{"formula": "Ba2Au2Sn", "sg": "Immm", "case": "(100) surface, 7.1 Å film", "xc": "HSEsol", "remark": "doubtful", "DOS within ~0.2 eV of EF [states/eV per atom]": 0.405}
{"formula": "Ni4ZnAl3", "sg": "P4/mmm, tetragonal", "case": "(110) surface plane, film thickness 8.1 Å", "xc": "HSE", "DOS within ~0.2 eV of EF [states/eV per atom]": 0.390}
{"formula": "Ir6CoGa5", "sg": "Immm, orthorhombic", "case": "(001) surface plane, film thickness 19.1 Å", "xc": "r²SCAN", "DOS within ~0.2 eV of EF [states/eV per atom]": 0.279, "spin polarization near the Fermi level [%]": 0.66, "maximum site-projected spin moment [μ_B]": 2.189}
{"formula": "MnRhSb", "sg": "F-43m", "case": "(110) surface, 4.2 Å film", "xc": "HSE", "DOS within ~0.2 eV of EF [states/eV per atom]": 0.403, "spin polarization near the Fermi level [%]": -14.47, "maximum site-projected spin moment [μ_B]": 4.379}
{"formula": "Sc5Zn4Al", "sg": "P4/mmm, tetragonal", "case": "(101) surface plane, film thickness 13.0 Å", "xc": "r²SCAN", "DOS within ~0.2 eV of EF [states/eV per atom]": 0.854}
{"formula": "Ti3Ni3GeSi2", "sg": "P-62m, hexagonal", "case": "(10-10) surface plane, film thickness 21.0 Å", "xc": "HSEsol", "DOS within ~0.2 eV of EF [states/eV per atom]": 0.344}
{"formula": "NbGe", "case": "film, in (001) orientation,, ~10 Å thick", "xc": "HSE12s", "DOS within ~0.2 eV of EF [states/eV per atom]": 0.342}
{"formula": "LaZnGe2", "sg": "Cmcm", "xc": "HSE12s", "DOS within ~0.2 eV of EF [states/eV per atom]": 0.279}
{"formula": "Y3AuAl3Ge2", "sg": "P-62m, hexagonal", "case": "(10-10) surface plane, film thickness 18.1 Å", "xc": "HSE", "DOS within ~0.2 eV of EF [states/eV per atom]": 0.358}
{"formula": "Fe5Co3Pt2", "sg": "P4/mmm, tetragonal", "case": "(101) surface plane, film thickness 10.8 Å", "xc": "HISS", "DOS within ~0.2 eV of EF [states/eV per atom]": 0.206, "spin polarization near the Fermi level [%]": -2.15, "maximum site-projected spin moment [μ_B]": 3.501}
{"formula": "Co2Hf3Si4", "sg": "C2/m", "case": "(110) surface, 3.6 Å film", "xc": "GGA-PBEsol", "DOS within ~0.2 eV of EF [states/eV per atom]": 0.888}
{"formula": "SrZnIn2Sn", "sg": "I4mm", "case": "(100) surface, 9.5 Å film", "xc": "BEEF-vdW", "DOS within ~0.2 eV of EF [states/eV per atom]": 0.493}
{"formula": "TaNbSn", "sg": "I4mm, tetragonal", "case": "(100) surface plane, film thickness 12.3 Å", "xc": "HSE", "DOS within ~0.2 eV of EF [states/eV per atom]": 0.402}
{"formula": "Ti5MoMn6", "case": "film, in (001) orientation,, thickness ≈ 12 Å, indexed as {110} in the underlying cubic cell", "xc": "GGA-PBEsol", "DOS within ~0.2 eV of EF [states/eV per atom]": 1.059, "spin polarization near the Fermi level [%]": -20.90, "maximum site-projected spin moment [μ_B]": 1.669}
{"formula": "InVO4 (indium orthovanadate)", "case": "film, in (001) orientation,, around 7 angstroms thick, outermost oxygen swapped out for selenium", "xc": "DFT-LDA", "DOS within ~0.2 eV of EF [states/eV per atom]": 0.427, "spin polarization near the Fermi level [%]": 43.41, "maximum site-projected spin moment [μ_B]": 0.935}
{"formula": "Ti2Ag", "sg": "I4/mmm, tetragonal", "case": "(100) surface plane, film thickness 4.4 Å", "xc": "GGA-PBEsol", "DOS within ~0.2 eV of EF [states/eV per atom]": 1.805}